Calculated properties

[r2SCAN] Pt6Sn5 (C2/c): density = 13.50 g cm⁻³, decomposition energy ΔE_d (compound minus competing phases) = 56 meV atom⁻¹, cohesive energy (E_coh) = 5.09 eV/atom, total DOS at the Fermi energy = 0.36 per eV per atom
[r2SCAN+rVV10] ordered CdTe0.5S0.5 (P3m1): density = 5.39 g cm⁻³, decomposition energy ΔE_d (compound minus competing phases) = 52 meV atom⁻¹, cohesive energy (E_coh) = 2.66 eV/atom